Simulation summary

Calculations on Ca2YMg3 in P4/mmm with r²SCAN yield a Curie Weiss temperature of 74 K.
With r²SCAN, we obtain for Y5Mg4Cu in P4/mmm a Curie Weiss temperature of 44 K.
Calculations on Ti3Sb in Pm-3m with r²SCAN (remark: The state that began with all its spins parallel has moments of quite other sizes, and lies 14 meV per spin above this order in r2SCAN, which is far less than in the model. So its spins don't follow the model, and none of these values can be relied on) yield a Curie Weiss temperature of -91 K.
With r²SCAN, we obtain for Y3Co2Zn4 in C2/m a Curie Weiss temperature of -140 K and a slowest magnon speed of 86 km/s.
With r²SCAN, we obtain for CrTiVS4 in Cm a Curie Weiss temperature of -161 K.
Calculations on EuCu2Sn2 in C2/m with r2SCAN+U yield a Curie Weiss temperature of -8.6 K.
With r²SCAN, we obtain for Ba2LaFe2O7 in I4/mmm a Curie Weiss temperature of 270 K.
Calculations on NbMn4Al in F-43m with r²SCAN yield a Curie Weiss temperature of -901 K.
Calculations on ZrTi5Ga3 in P63/mcm with r²SCAN (remark: The state that began with all its spins parallel lies 24 meV per spin above this order in r2SCAN, which is far more than in the model. So its spins don't follow the model, and none of these values can be relied on) yield a Curie Weiss temperature of 122 K.
With r²SCAN, we obtain for Ba4YFe3O12 in P-1 a Curie Weiss temperature of -178 K.
Calculations on ScVCo in Imma with r²SCAN yield a Curie Weiss temperature of -103 K.
Calculations on VTe in P4/nmm with r²SCAN yield a Curie Weiss temperature of -916 K. As measured, VTe (phase not stated) has a Curie-Weiss temperature of 0 K.
Calculations on NbMnFeSn in F-43m with r²SCAN (remark: With all its spins parallel, the crystal lies 14 meV per spin above this order in r2SCAN, which is far less than in the model. So its spins don't follow the model, and none of these values can be relied on) yield a Curie Weiss temperature of 70 K.
Calculations on CrMnFeGa in I-4m2 with r²SCAN yield a Curie Weiss temperature of -916 K.
Calculations on CaLaFeWO6 in P1 with r²SCAN yield a Curie Weiss temperature of -114 K.
With r²SCAN, we obtain for Mn3GeO6 in R3 a Curie Weiss temperature of -266 K.
With r²SCAN, we obtain for CaFePdGe2 in I-4m2 a Curie Weiss temperature of -216 K.
Calculations on MnSbO2At in P21/m with r²SCAN yield a Curie Weiss temperature of -182 K.
Calculations on VCoRhGa in F-43m with r²SCAN yield a Curie Weiss temperature of 133 K, a spin wave stiffness of 412 meV Å² and an exchange stiffness of 6.4 pJ/m.
With r²SCAN, we obtain for ZrTaCo2 in P21/m (remark: The state that began with all its spins parallel has moments of quite other sizes, and lies 28 meV per spin above this order in r2SCAN, which is far less than in the model. So its spins don't follow the model, and none of these values can be relied on) a Curie Weiss temperature of -130 K and a slowest magnon speed of 56 km/s.
Calculations on V3ICl7 in P3m1 with r²SCAN yield a Curie Weiss temperature of 77 K.
With r²SCAN, we obtain for ScZr3Co2 in Pmc21 a Curie Weiss temperature of 47 K, a magnon bandwidth of 435 meV, a fastest magnon speed of 83 km/s and a slowest magnon speed of 42 km/s.
With r²SCAN, we obtain for Sr3Co4Sn4 in I-43m a Curie Weiss temperature of 65 K.
With r2SCAN+U, we obtain for EuBiO2F in P21/m a Curie Weiss temperature of 0.17 K.
Calculations on EuAg in Pnma with r2SCAN+U yield a Curie Weiss temperature of 90 K.
With r2SCAN+U, we obtain for EuB2Se4 in I422 a Curie Weiss temperature of -3.4 K.
Calculations on ZrCr2 in Cmcm with r²SCAN yield a Curie Weiss temperature of -2630 K.
With r²SCAN, we obtain for VAs in Cmcm (remark: The state that began with all its spins parallel has lost its moments, and lies 173 meV per spin above this order in r2SCAN, which is far more than parallel spins do in the model. So its spins don't follow the model, and none of these values can be relied on) a Curie Weiss temperature of 59 K and a fastest magnon speed of 51 km/s.
With r²SCAN, we obtain for CrN in P-6m2 a Curie Weiss temperature of 475 K.
Calculations on MoOF in C2/m with r²SCAN yield a Curie Weiss temperature of -226 K.
Calculations on Zr2Cr3Si in Cmcm with r²SCAN yield a Curie Weiss temperature of -923 K.
Calculations on Sr2TiPd4Sb3 in P-4m2 with r²SCAN yield a Curie Weiss temperature of 180 K.